We ran DFT (PBEsol) on In1 Li2 Pt1 (space group F-43m, #216) (remark: not checked against measurements) and found that its total Fermi surface area, summed over both spins is 32.8 Å⁻², its mean Fermi velocity vF is 9.60 ×10⁵ m/s and its DOS at EF is 0.354 states/(eV atom).
We ran DFT (r2SCAN) on C49 TiSi2 (space group Cmcm) (remark: not checked against measurements) and found that its total Fermi surface area, summed over both spins is 13.4 Å⁻², its mean Fermi velocity vF is 5.11 ×10⁵ m/s and its DOS at EF is 0.249 states/(eV atom).
We ran RPBE on Heusler LiNi2Sn (remark: not checked against measurements; the lattice has imaginary phonons at 295 K in one or more functionals) and found that its total Fermi surface area, summed over both spins is 40.2 Å⁻², its mean Fermi velocity vF is 5.83 ×10⁵ m/s and its DOS at EF is 0.633 states/(eV atom).
When MgAg2In (space group Fm-3m) is calculated with RPBE (remark: not checked against measurements; the lattice has imaginary phonons at 295 K in one or more functionals), the total Fermi surface area, summed over both spins is 24.3 Å⁻², the mean Fermi velocity vF is 13.7 ×10⁵ m/s and the DOS at EF is 0.225 states/(eV atom).
When cubic Laves phase Al2Lu (space group Fd-3m, #227) is calculated with RPBE (remark: not checked against measurements), the total Fermi surface area, summed over both spins is 21.9 Å⁻², the mean Fermi velocity vF is 5.16 ×10⁵ m/s and the DOS at EF is 0.627 states/(eV atom).
We ran hybrid DFT (HSE06) on CsCl-type RuSi (space group Pm-3m) (remark: not checked against measurements) and found that its total Fermi surface area, summed over both spins is 17.8 Å⁻², its mean Fermi velocity vF is 13.1 ×10⁵ m/s and its DOS at EF is 0.108 states/(eV atom).
We ran r2SCAN with spin–orbit coupling on Ni2ZrAl (space group Fm-3m) (remark: not checked against measurements; the lattice has imaginary phonons at 295 K in one or more functionals) and found that its total Fermi surface area, summed over both spins is 31.6 Å⁻², its mean Fermi velocity vF is 3.96 ×10⁵ m/s and its DOS at EF is 0.767 states/(eV atom).
We ran TASK on PtIn2 (space group Fm-3m) (remark: not checked against measurements) and found that its total Fermi surface area, summed over both spins is 32.0 Å⁻², its mean Fermi velocity vF is 13.2 ×10⁵ m/s and its DOS at EF is 0.342 states/(eV atom).
We ran DFT (r2SCAN) on Ca1 Pt5 (space group P6/mmm, #191) (remark: not checked against measurements) and found that its total Fermi surface area, summed over both spins is 26.1 Å⁻², its mean Fermi velocity vF is 6.27 ×10⁵ m/s and its DOS at EF is 0.510 states/(eV atom).
We ran RPBE on A15 Mo3Ir (remark: not checked against measurements; the lattice has imaginary phonons at 295 K in one or more functionals) and found that its total Fermi surface area, summed over both spins is 35.4 Å⁻², its mean Fermi velocity vF is 3.44 ×10⁵ m/s and its DOS at EF is 1.27 states/(eV atom).
We ran LAK on Heusler Pd2ZrAl (space group Fm-3m) (remark: not checked against measurements; the lattice has imaginary phonons at 295 K in one or more functionals) and found that its total Fermi surface area, summed over both spins is 26.2 Å⁻², its mean Fermi velocity vF is 4.62 ×10⁵ m/s and its DOS at EF is 0.644 states/(eV atom).
We ran r2SCAN with spin–orbit coupling on In2 Li1 Rh1 (space group Fm-3m, #225) (remark: not checked against measurements) and found that its total Fermi surface area, summed over both spins is 31.9 Å⁻², its mean Fermi velocity vF is 9.72 ×10⁵ m/s and its DOS at EF is 0.352 states/(eV atom).
We ran RPBE on B1 Pd2 (space group Pnnm, #58) (remark: not checked against measurements) and found that its total Fermi surface area, summed over both spins is 25.7 Å⁻², its mean Fermi velocity vF is 7.59 ×10⁵ m/s and its DOS at EF is 0.301 states/(eV atom).
We ran DFT (PBEsol) on Ag1 P1 Pd5 (space group P4/mmm, #123) (remark: not checked against measurements) and found that its total Fermi surface area, summed over both spins is 25.5 Å⁻², its mean Fermi velocity vF is 6.17 ×10⁵ m/s and its DOS at EF is 0.432 states/(eV atom).
We ran hybrid DFT (HSE06) on cubic Laves phase HfMo2 (remark: not checked against measurements) and found that its total Fermi surface area, summed over both spins is 23.7 Å⁻², its mean Fermi velocity vF is 7.59 ×10⁵ m/s and its DOS at EF is 0.386 states/(eV atom).
When Mg2 Ni3 P1 (space group R-3m, #166) is calculated with DFT (r2SCAN) (remark: not checked against measurements), the total Fermi surface area, summed over both spins is 29.3 Å⁻², the mean Fermi velocity vF is 5.36 ×10⁵ m/s and the DOS at EF is 0.516 states/(eV atom).